According to r2SCAN+rVV10, hexagonal barium nickelate (11-20) grown on cubic cadmium telluride (110) has an ideal work of separation (W_sep) of 0.48 J/m², a shortest distance across the interface of 1.99 Å and an interfacial dipole energy of 0.32 eV. At the r2SCAN+rVV10 level, tetragonal CoPt(001) grown on rhombohedral LaCuO3(01-12) shows an ideal work of separation (W_sep) of 4.76 J/m², a shortest distance across the interface of 1.82 Å and a Φ(CoPt) − Φ(LaCuO3) of -1.99 eV. According to r2SCAN+rVV10, cubic lead telluride (110) grown on orthorhombic silver(III) oxide (110) has an ideal work of separation (W_sep) of 2.57 J/m², a shortest distance across the interface of 1.92 Å and an interfacial dipole energy of -1.74 eV. According to r2SCAN+rVV10, marcasite-type copper diselenide (010) grown on rhombohedral iridium trifluoride (10-14) (remark: this method failed a lab check: work of separation) has an ideal work of separation (W_sep) of 2.03 J/m². According to r2SCAN+rVV10, titanium dioxide (110) (P42/mnm) grown on hexagonal thallium indium disulfide (0001) has an ideal work of separation (W_sep) of 0.29 J/m², a shortest distance across the interface of 2.93 Å and an interfacial dipole energy of 0.98 eV. At the r2SCAN+rVV10 level, hexagonal niobium nitride (10-10) grown on indium monoselenide (0001) (P-6m2) (remark: this method failed a lab check: work of separation) shows an ideal work of separation (W_sep) of 0.31 J/m². According to r2SCAN+rVV10, Rh(001) on TaN(10−10) (tungsten carbide structure) (remark: this method failed its lab check) has a separation work of 3.29 J/m², an adhesion energy W_ad (capped at twice the metal's surface energy) of 3.29 J/m² and a wetting angle of 86 degrees. According to r2SCAN+rVV10, tetragonal V8N(210) grown on tetragonal magnesium fluoride (110) (remark: this method failed a lab check: work of separation) has an ideal work of separation (W_sep) of 0.95 J/m². According to r2SCAN+rVV10, tetragonal zirconium silicon selenide (001) grown on orthorhombic bismuth sulfide (100) (remark: this method failed a lab check: work of separation) has an ideal work of separation (W_sep) of 0.30 J/m². According to r2SCAN+rVV10, monoclinic alumina(100) grown on orthorhombic strontium hafnate (010) has an ideal work of separation (W_sep) of 2.12 J/m², a shortest distance across the interface of 1.93 Å and an interfacial dipole energy of 1.20 eV. According to r2SCAN+rVV10, cubic niobium-tin(100) grown on cubic manganese selenide (100) (remark: this method failed a lab check: work of separation) has an ideal work of separation (W_sep) of 1.65 J/m². According to r2SCAN+rVV10, β′-NbRu(101) grown on β-WP2(010) has an ideal work of separation (W_sep) of 3.04 J/m², a shortest distance across the interface of 2.28 Å and a Φ(NbRu) − Φ(WP2) of -0.51 eV. At the r2SCAN+rVV10 level, cubic lanthanum antimonide (100) grown on orthorhombic calcium orthostannate (101) (remark: this method failed a lab check: work of separation) shows an ideal work of separation (W_sep) of 0.87 J/m². At the r2SCAN+rVV10 level, cubic zirconia(111) grown on 4H silicon carbide (0001)A shows an ideal work of separation (W_sep) of 3.39 J/m², a shortest distance across the interface of 1.69 Å and an interfacial dipole energy of 1.63 eV. According to r2SCAN+rVV10, hexagonal niobium gallium carbide (0001) grown on titanium disilicide (001) (Cmcm) has an ideal work of separation (W_sep) of 4.42 J/m², a shortest distance across the interface of 2.57 Å and a Φ(Nb2GaC) − Φ(TiSi2) of 0.12 eV. According to r2SCAN+rVV10, AgMg(110)/tantalum hemicarbide (0001) has a separation work of 3.32 J/m², an adhesion energy W_ad (capped at twice the metal's surface energy) of 2.18 J/m², a wetting angle of 0 degrees and an interfacial distance of 2.43 Å. At the r2SCAN+rVV10 level, I4/mmm NbGa3(112) on Im-3m Ta(100) shows an ideal work of separation (W_sep) of 3.59 J/m², a shortest distance across the interface of 2.65 Å and a Φ(NbGa3) − Φ(Ta) of 0.49 eV. According to r2SCAN+rVV10, cubic aluminum antimonide (110) grown on orthorhombic platinum dioxide (010) has an ideal work of separation (W_sep) of 3.70 J/m², a shortest distance across the interface of 1.77 Å and an interfacial dipole energy of -2.07 eV. According to r2SCAN+rVV10, tetragonal Ba2OTe(001) grown on post-perovskite CaPtO3(110) has an ideal work of separation (W_sep) of 0.92 J/m², a shortest distance across the interface of 2.63 Å and an interfacial dipole energy of -0.91 eV. According to r2SCAN+rVV10, nickel(111)/tetragonal zirconia-type zirconia(001) (remark: this method failed a lab check: a work of adhesion's change between two substrates) has a separation work of 1.44 J/m², an adhesion energy W_ad (capped at twice the metal's surface energy) of 1.44 J/m² and a wetting angle of 115 degrees. As measured, Ni on ZrO2 has a work of adhesion of 0.9 J/m² (liquid metal). At the r2SCAN+rVV10 level, rutile iridium oxide (100) grown on silicon carbide (110) (F-43m) (remark: this method failed a lab check: work of separation) shows an ideal work of separation (W_sep) of 6.38 J/m². At the r2SCAN+rVV10 level, P-62m TaN(10-10) on Fd-3m Fe3O4(111) shows an ideal work of separation (W_sep) of 3.79 J/m², a shortest distance across the interface of 1.85 Å and a Φ(TaN) − Φ(Fe3O4) of 0.14 eV. According to r2SCAN+rVV10, P63mc GaN(10-10) on Fm-3m ZrO2(111) has an ideal work of separation (W_sep) of 1.59 J/m², a shortest distance across the interface of 1.93 Å and an interfacial dipole energy of 0.27 eV. At the r2SCAN+rVV10 level, Ag(001) on C-ended W2C(110) (ζ-Fe2N structure) shows a separation work of 1.97 J/m², an adhesion energy W_ad (capped at twice the metal's surface energy) of 1.97 J/m², a wetting angle of 59 degrees and an interfacial distance of 2.00 Å.